Computed values

(101) surface of α-cristobalite SiO₂ with 4.9 Q³ silanols per nm², reaction OH* + tBuOH → OtBu* + H2O (surface group's replacement), 1.63 nm² cell
functional: r²SCAN+rVV10
TS bond length of the new H-O bond: 1.25 angstrom
TS bond length of the new Si-O bond: 1.78 angstrom
TS bond length of the scissile O-H bond: 1.15 angstrom
TS bond length of the scissile Si-O bond: 1.94 angstrom
lower bound on the imaginary frequency of the transition state: 826 1/cm